Simulation summary

At the HSE level, an O vacancy holding one H (charge 0; as H on metal; the missing O was bonded to 2 In and 1 Zn; nearest metals In at 1.9 Å, In at 2.2 Å, Zn at 2.4 Å, Ga at 3.4 Å and Ga at 3.6 Å) in amorphous InGaZnO4 (remark: not checked against measurements; a learned potential made the glass; it may ionize in a larger cell) shows an E$_{q}$ − ½(E_(q−1) + E_(q+1)) (> 0: charge state q never stable) of 0.28 eV.